rev-vdW-DF2 predicts that Cu(C2H5) adsorbed on Al-terminated θ-CuAl2(001) (remark: this method missed its lab check) has a formation energy (against Cu(s), CH4(g) and H2(g)) of 1.40 eV.
rev-vdW-DF2 on r²SCAN+rVV10 geometries predicts that the reaction La-O + H2O → La-OH + H-O of one molecule with one La-O bond in glassy La₂Si₂O₇ (single reaction site picked for a low TS: breaking bond 2.16 Å, first shell of attacked La 6 O, first shell of leaving O 3 La, angles to the bond at leaving atom 127° and 138°) (remark: not checked against measurements; a learned potential made the glass; other bonds change too; the search is unsure in glasses with a metal) has an energy of the molecule beside the bond before it reacts (relative to the free gas and the empty glass) of -1.19 eV.
r²SCAN+rVV10//rev-vdW-DF2 gives cyclo[C(C)CCHCHCH]* on Ir(111) (remark: the same calculation in rev-vdW-DF2 missed its lab check) a formation energy (against CH4(g) and H2(g)) of 7.23 eV.
a collision-limit estimate on ωB97M-V//PBE0-D3(BJ) with Lindemann falloff gives the gas-phase reaction AlH(CH3)I → AlHI + CH3 (remark: not checked against measurements) a log10 of an upper bound on the rate constant in s⁻¹ (300 °C, in 100 Pa of N2) of -14.7.
PBE0-D3(BJ)//ωB97X-D3(BJ) predicts that the gas-phase dissociative ionization e⁻ + SiCl3(SH) → SiCl2(SH)⁺ + Cl + 2 e⁻ (remark: not checked against measurements) has a thermochemical threshold energy at 0 K of 11.98 eV.
HSE06 ΔSCF on r²SCAN+rVV10 geometries predicts that an O atom (in ClMoO2; bonded to Mo) of the adsorbed product of the step MoO2Cl2 → MoO2Cl* + Cl* on bare (110)-oriented surface of rutile-structured TiO₂ (adsorbate coverage of 0.87 per nm²) (remark: its lab check passed, but had no case like this; the product may have lower forms) has a core-level O 1s binding energy (from the vacuum level of the adsorbate-free surface, calibrated to one measured line) of 536.89 eV and a core-level O 1s binding-energy shift (relative to the substrate's own line) of 0.75 eV.
ωB97X-D3(BJ) gives gaseous ZnI⁺ (singlet, cation of: zinc monoiodide) a Zn-I distance of 2.361 Å.
DFT-r2SCAN gives an O atom (bonded to 2 In and 1 Ga; 3.40 Å from the defect) at interstitial H (charge +1; as a hydroxyl; nearest metals Ga at 2.5 Å, Zn at 2.6 Å, In at 2.8 Å, In at 2.8 Å and In at 3.0 Å) in amorphous multicomponent oxide with In, Ga and Zn cations in a mole ratio of 2:2:1 (remark: such values missed their lab check; a learned potential made the glass) a quadrupole coupling C_Q of ¹⁷O of 4.97 MHz and a field-gradient asymmetry η of 0.51.